Simulation summary

With HSE06 on r2SCAN geometries, we obtain for GaSb (F-43m) (in biaxial tension in (110), equal strains in the plane, free along its normal) (remark: not checked against measurements; a rough estimate, from a coarse k-mesh) an ideal biaxial strength (estimated at r2SCAN's peak strain) of 9.43 GPa.